DFT results

[transition-state theory on ωB97M-V//r2SCAN+rVV10] amorphous SiO2 with a methylated surface, used as a model of SiOCH, having 2.8 Si-CH3 and 1.4 OH per square nanometer, reaction O-[C3H9Si]* + SiH2I2 → O-SiH2I* + [C3H9Si]I at a full inhibitor layer of (dimethylamino)trimethylsilane (bound by SiMe3(NMe2) + H* → SiC3H9* + C2H7N; 0.7 per nm²), 10 Pa gas pressure, 1.45 nm² cell (remark: not checked against measurements; one patch of a glass that a learned potential made; the slab may have a lower form; with estimated vibrations): log10 of the net rate per site in s⁻¹ at 250 °C, for this reaction in the absence of competing ones = -18.4, log10 of the net rate per site in s⁻¹ at 400 °C, for this reaction in the absence of competing ones = -14.5, log10 of the net rate per site in s⁻¹ at 550 °C, for this reaction in the absence of competing ones = -12.0